Simulation summary

[harmonic transition-state theory on rev-vdW-DF2] reaction ScCl3* + H* → ScCl2* + HCl* on Al/Sc-terminated Al3Sc(111) precovered with 10.3 H per nm², periodic surface cell of 1.16 square nanometres (remark: this method missed its lab check on clean surfaces' barriers; the barrier may be far too high, as the path may not begin at the reactant's lowest pose; the layer rearranges into a higher form than its reference, and a lower one may exist; the saddle is mainly another motion than the bond's breaking; may be too fast, as any rise to the separated fragments isn't counted): log10 of the forward rate constant in s⁻¹ (200 °C, per site at unit coverages) = -12.3, log10 of the forward rate constant in s⁻¹ (300 °C, per site at unit coverages) = -7.5, log10 of the forward rate constant in s⁻¹ (400 °C, per site at unit coverages) = -4.1
[ωB97M-V//PBE0-D3(BJ)] gas-phase reaction Y(NHMe)3 → Y(NHMe)2 + NHMe (remark: not checked against measurements): bond dissociation enthalpy at 298 K = 373.1 kJ/mol, Gibbs energy of reaction at 298 K and 1 bar = 323 kJ/mol, Gibbs energy of reaction at 500 K and 1 bar = 287 kJ/mol, Gibbs energy of reaction at 700 K and 1 bar = 252 kJ/mol
[r2SCAN+rVV10//rev-vdW-DF2] reaction of adsorbed TiF2 with adsorbed H to give adsorbed TiF and adsorbed HF on Al-terminated γ-TiAl(110) (remark: this method puts whole depositions too far uphill; the energy of spin polarization is rev-vdW-DF2's; the slab's lower magnetic state isn't used): reaction energy (each species adsorbed separately) = 2.85 eV
[hybrid DFT (HSE06)] alpha-Al2O3, substitutional germanium on the aluminum site neighboring a hydrogen interstitial defect (Ge_Al–H_i), charge -1, spin 1/2, about C3 symmetry, nucleus: O with 3 Al at 1.83 to 1.91 Å and 1 Ge at 1.95 Å, 1.95 Å from the atom with the most spin, mean of 3 alike: principal ¹⁷O hyperfine value (smallest in size) = -45.0 MHz, principal ¹⁷O hyperfine value (middle in size) = -45.3 MHz, principal ¹⁷O hyperfine value (largest in size) = -79.3 MHz, core-polarization part of the isotropic ¹⁷O hyperfine coupling = 8.28 MHz